DFT results

## sinoite (disilicon dinitride oxide), (P_Si + P_Si) complex, charge -1, spin 1/2, about C1 symmetry, nucleus: Si with 1 O at 1.63 Å and 3 N at 1.70 to 1.74 Å, 3.8 Å from the atom with the most spin
r²SCAN on HSE06 geometries results
remark: this charge is never the stable one; the isotropic part lacks core polarization
isotropic part of the ²⁹Si hyperfine tensor: -4.27 MHz
axial component b of the ²⁹Si hyperfine tensor (A∥ = a + 2b): -0.54 MHz

## β-Si3N4 in P63/m, C on N's site next to Mg on Si's site, charge 0, spin 1/2, on the N site with 3 Si at a mean 1.73 Å, about C1 symmetry, nucleus: Si with 3 N at 1.71 to 1.73 Å and 1 C at 1.91 Å, 1.91 Å from the atom with the most spin, the lower in isotropic coupling's size of 2 such
DD-PBE0 on HSE06 geometries results
remark: the isotropic part lacks core polarization
isotropic part of the ²⁹Si hyperfine tensor: 16.1 MHz
axial component b of the ²⁹Si hyperfine tensor (A∥ = a + 2b): -2.08 MHz

## c-elemental silicon, (Sn_Si + Pt_Si) complex, charge +1, spin 1/2, about Cs symmetry, nucleus: Si with 1 Pt at 2.34 Å and 3 Si at 2.34 to 2.39 Å, 4.04 Å from the atom with the most spin, mean of 2 alike
hybrid DFT (HSE06) results
remark: the isotropic part lacks core polarization
isotropic part of the ²⁹Si hyperfine tensor: -14.0 MHz
axial component b of the ²⁹Si hyperfine tensor (A∥ = a + 2b): -7.31 MHz

## zinc-blende SiGe, Fe_Si, an ordered alloy, charge -2, spin 2, about Td symmetry, nucleus: Si with 4 Ge at 2.39 to 2.41 Å, 7.87 Å from the atom with the most spin, mean of 12 alike
PBEsol on HSE06 geometries results
remark: a mean over unlike nuclei or directions; the isotropic part lacks core polarization
isotropic part of the ²⁹Si hyperfine tensor: -1.25 MHz
axial component b of the ²⁹Si hyperfine tensor (A∥ = a + 2b): -0.36 MHz

## 4H-carborundum in P63mc, hexagonal, (Ti_Si + Be_Si) complex, 4H polytype, charge 0, spin 1, on the hexagonal site of Si and the quasi-cubic site of Si, about Cs symmetry, nucleus: Si with 4 C at 1.87 to 1.90 Å, 1.87 Å from the atom with the most spin, mean of 2 alike
PBEsol on HSE06 geometries results
remark: rough, as it's sensitive to the k-mesh; the isotropic part lacks core polarization
isotropic part of the ²⁹Si hyperfine tensor: 7.33 MHz
axial component b of the ²⁹Si hyperfine tensor (A∥ = a + 2b): -1.27 MHz

## baddeleyite-type hafnium(IV) oxide, (Cu_i + Si_Hf) complex, charge +2, spin 1/2, about C1 symmetry, nucleus: Si with 5 O at 1.65 to 1.84 Å and 1 Cu at 2.52 Å, part of the defect, 2.52 Å from the atom with the most spin
PBEsol on HSE06 geometries results
remark: the isotropic part lacks core polarization
isotropic part of the ²⁹Si hyperfine tensor: 8.01 MHz
axial component b of the ²⁹Si hyperfine tensor (A∥ = a + 2b): -0.47 MHz

## quartz (silicon(IV) oxide) in P3221, trigonal, K_i, charge 0, spin 1/2, about C1 symmetry, nucleus: Si with 4 O at 1.68 to 1.75 Å, with the most spin
hybrid DFT (HSE06) results
remark: this charge is never the stable one; the isotropic part lacks core polarization
isotropic part of the ²⁹Si hyperfine tensor: -1167 MHz
axial component b of the ²⁹Si hyperfine tensor (A∥ = a + 2b): -43.5 MHz

## monoclinic zirconium(IV) oxide in P21/c, monoclinic, (Si_Zr + Si_Zr) complex, charge -1, spin 1/2, about C1 symmetry, nucleus: Si with 4 O at 1.64 to 1.67 Å, part of the defect, 5.87 Å from the atom with the most spin
PBEsol on HSE06 geometries results
remark: this charge is never the stable one; the isotropic part lacks core polarization
isotropic part of the ²⁹Si hyperfine tensor: 0.02 MHz
axial component b of the ²⁹Si hyperfine tensor (A∥ = a + 2b): -0.04 MHz